Computed values

Crystal & Symmetry & System & Method & Smallest vanadium–aluminum separation at maximum stress between atoms that were neighbours at zero strain [angstrom] & d_max(V–Al) at peak stress over pairs that are neighbors at zero strain [angstrom] & Shortest Al–Al bond length at peak stress among bonds present in the unstrained crystal [angstrom] & d_max(Al–Al) at peak stress over the neighbour pairs of the undeformed lattice [angstrom] \\
\hline
VAl3 & #139 & D0₂₂, (010)[100] shear, other stress components relaxed & r2SCAN & 2.46 & 3.08 & 2.46 & 3.08 \\